At the r2SCANh level, AlGaP2Te6Se2 (space group P1) shows an energy of mixing from AlPTe3Se and GaPTe3Se in the P1 structure of -0.026 meV/atom.